DFT results

When the etch step (*Si)2SiF2 + H2O(g) → (*Si)SiF2(OH) + *SiH (H2O breaking the Si-Si back bond; once the site has reacted with 1 HF) on Si(100)-(2×1), with one H on each dimer atom (1.18 nm² cell) is calculated with r2SCAN+rVV10, the ZPE correction to Ea (from the adsorbed state) is -0.03 eV, the zero-point energy correction to the transition-state energy, relative to the separated reactants is 0.03 eV, the ZPE contribution to the adsorption energy of the unreacted adsorbed state is 0.06 eV and the ZPVE correction to ΔE_rxn (product relative to separated reactants) is 0.02 eV.

We ran r2SCAN+rVV10 on the reaction O-ZrCl3* + H → O-ZrCl2* + HCl (ligand's removal by a hydrogen atom; following O-H* + ZrCl4 → O-ZrCl3* + HCl; the grafted Zr is bonded to one O and one OH of the surface) on (101) face of α-cristobalite (SiO2) bearing 4.9 single silanols (≡Si–OH) per square nanometre (1.63 nm² supercell) and found that its ZPVE correction to ΔE‡ referenced to the adsorbed reactants is 0.01 eV, its zero-point energy correction to the transition-state energy relative to the separated reactants is 0.03 eV and its zero-point energy correction to the reaction energy (separated reactants to separated products) is 0.14 eV.

When the reaction CH3* + H* → CH2* + H2(g) (elimination from an adsorbed fragment; the group's H leaves with the other site's H) at two neighbouring top atoms (C-CH3 and C-H) on otherwise hydrogen-covered (000-1) face of 4H-SiC (0.98 nm² supercell) is calculated with r2SCAN+rVV10, the zero-point correction to the activation barrier is -0.34 eV and the zero-point correction to the reaction energy (to the separated products) is -0.42 eV.

When the reaction SiH4(g) + H* → SiH3* + H2(g) (exchange with a surface group; the molecule's Si atom gives one of its own H atoms to the leaving group, and takes the surface's) at a surface Si atom on H-terminated Si0.5Ge0.5(001)-(2×1), pseudomorphically strained to Si (−2.0%) (2.36 nm² surface cell) is calculated with r2SCAN+rVV10 (remark: one random arrangement of the alloy), the zero-point vibrational contribution to the activation energy out of the adsorbed precursor state is -0.12 eV, the zero-point energy correction to the transition-state energy relative to the separated reactants is -0.09 eV, the change in the pre-reaction adsorption energy on including ZPE is 0.04 eV and the zero-point energy correction to the reaction energy from the separated reactants to the separated products is -0.10 eV.

When the ligand transfer F* + Si(CH3)4 → CH3* + SiF(CH3)3, which hands CH3 to a top Si atom (originally bonded to 3 N and 1 F) on β-phase Si3N4(0001) with surface densities of 6.0 nm⁻² for fluorine and 6.0 nm⁻² for NH (1.50 nm² surface cell) is calculated with r2SCAN+rVV10, the ZPE correction to Ea (from the adsorbed state) is -0.04 eV, the zero-point energy correction to the transition-state energy, relative to the separated reactants is -0.03 eV, the ZPE contribution to the adsorption energy of the unreacted adsorbed state is 0.01 eV and the zero-point energy correction to the reaction energy, from separated reactants to separated products is 0.01 eV.

When the reaction O-H* + HfCp2Me2 → O-Hf(C5H5)2Me* + CH4 (first ligand exchange) on monoclinic HfO2(-111) with hydroxyl coverages of 2.3 OH/nm² (terminal) and 2.3 OH/nm² (bridging) (1.31 nm² surface cell) is calculated with r2SCAN+rVV10, the zero-point vibrational contribution to the activation energy out of the adsorbed precursor state is -0.11 eV, the zero-point energy correction to the transition-state energy relative to the separated reactants is -0.08 eV, the change in the pre-reaction adsorption energy on including ZPE is 0.03 eV and the zero-point energy correction to the reaction energy from the separated reactants to the separated products is -0.02 eV.

When the reaction SiH4(g) + H* → SiH3* + H2(g) (exchange with a surface group; the molecule's Si atom gives one of its own H atoms to the leaving group, and takes the surface's) at a surface Ge atom on hydrogen-passivated germanium (110) surface (1.36 nm² surface cell) is calculated with r2SCAN+rVV10, the zero-point vibrational contribution to the activation energy out of the adsorbed precursor state is -0.12 eV, the zero-point energy correction to the transition-state energy relative to the separated reactants is -0.09 eV, the change in the pre-reaction adsorption energy on including ZPE is 0.03 eV and the zero-point energy correction to the reaction energy from the separated reactants to the separated products is -0.09 eV.

We ran r2SCAN+rVV10 on the reaction H2(g) + Cl* → H* + HCl(g) (exchange with a surface group; the two bonds swap partners) at a surface Si atom on Cl-covered Si(001)-2×1, with one P atom just under the site (2.36 nm² cell) and found that its zero-point vibrational contribution to the activation energy out of the adsorbed precursor state is 0.04 eV, its zero-point energy correction to the transition-state energy relative to the separated reactants is 0.07 eV, its change in the pre-reaction adsorption energy on including ZPE is 0.03 eV and its zero-point energy correction to the reaction energy from the separated reactants to the separated products is 0.08 eV.

When the reaction H* + H* → H2(g) (recombinative desorption) at the two atoms of one dimer (Ge-H and Sn-H) on Ge(001)-(2×1) with all other surface sites capped by Cl (2.56 nm² surface cell) is calculated with r2SCAN+rVV10 (remark: the surface rearranged as it relaxed), the ΔZPE‡ is -0.08 eV and the zero-point vibrational energy (ZPVE) correction to the reaction energy for forming the separated products is -0.11 eV.

When the etch step *Mo + *Br → MoBr(g) (the Mo is an adatom, and takes Br from the terrace) on (110) surface of molybdenum carrying 0.9 Br per nm² on the terrace (1.12 nm² surface cell) is calculated with r2SCAN+rVV10, the zero-point energy correction to the barrier height is -0.01 eV.